r2SCAN on HSE06 geometries gives La on Hf's site next to Ta on Hf's site in monoclinic HfO2 (space group P21/c) (charge -1, spin 1/2, about C1 symmetry) a total spin population on the Hf atoms of 0.10 electrons, a total spin population on the La atoms of 0.00 electrons, a total spin population on the O atoms of 0.26 electrons and a total spin population on the Ta atoms of 0.63 electrons.